Simulation summary

crystal	symmetry	theory	result
double half-Heusler Ti2FeNiSb2	No. 122	GGA-PBE	mass per unit volume 7.26 g/cm^3; formation energy with respect to competing phases -154 meV/atom; cohesive energy per atom 4.85 eV atom⁻¹
Co2IO6	P42nm	r²SCAN	mass per unit volume 6.23 g/cm^3; cohesive energy per atom 3.85 eV atom⁻¹
KMn2NS	I4mm	r2SCAN+rVV10	mass per unit volume 3.63 g/cm^3; formation energy with respect to competing phases 190 meV/atom; cohesive energy per atom 3.95 eV atom⁻¹
Al2O2ClF	P21/m	r²SCAN	mass per unit volume 2.89 g/cm^3; formation energy with respect to competing phases 18 meV/atom; cohesive energy per atom 5.58 eV atom⁻¹